{"compound": "2H-strontium nickelate", "system": "(11-20) plane strained biaxially by +0.8%", "method": "HSE06", "calculated Eg (direct) [eV]": 3.324, "mh* (harmonic average over directions) [mₑ]": 2.935, "strain energy [meV/atom]": 1.176, "mean in-plane stress (negative in compression) [GPa]": 1.971}
{"compound": "PdPbBr6", "space_group": "R-3m", "method": "LDA", "remark": "doubtful: the gap is so narrow that the bands may be crossed or inverted", "calculated Eg (direct) [eV]": 0.191}
{"compound": "ordered PbS0.6Se0.4", "space_group": "Immm", "method": "vdW-DF2", "calculated Eg (direct) [eV]": 0.376}
{"compound": "C10H14O4Pt", "space_group": "P-1", "system": "at 1.5 gigapascals", "method": "DD-RSH-CAM", "calculated Eg (direct) [eV]": 5.275}
{"compound": "lead carbonate", "space_group": "Pmmn", "method": "HSE06", "calculated Eg (direct) [eV]": 5.220, "observed": "PbCO3 (Pnma): band gap 4.4 eV"}
{"compound": "Cd3Mg2Se5", "space_group": "Imm2", "method": "r2SCAN0", "calculated Eg (direct) [eV]": 3.096}
{"compound": "In2Ga5P6Sb", "space_group": "R3m", "method": "r2SCAN-L", "calculated Eg (direct) [eV]": 0.161}
{"compound": "ordered Sn0.3Si0.7", "space_group": "Cm", "method": "r2SCAN-L", "calculated Eg (direct) [eV]": 0.690}
{"compound": "Bi2Sb4O8BrCl", "space_group": "I4/mmm", "method": "HSE06", "calculated Eg (direct) [eV]": 2.589, "mh* (harmonic average over directions) [mₑ]": 0.727}
{"compound": "GaBN2", "space_group": "Aem2", "method": "HSEsol", "calculated Eg (direct) [eV]": 4.540}
{"compound": "Cs2InBiI6", "space_group": "R3", "system": "[1-100], [0001] shear strain component = +1.5%", "method": "HSE06", "remark": "doubtful: the cells may differ in a second way, such as a distortion that only some of them made, so their differences needn't come from the stated change", "calculated Eg (direct) [eV]": 0.776, "mh* (harmonic average over directions) [mₑ]": 0.080}
{"compound": "CsK2InBr4", "space_group": "I4/mmm", "system": "at 2 gigapascals", "method": "LDA", "calculated Eg (direct) [eV]": 2.329}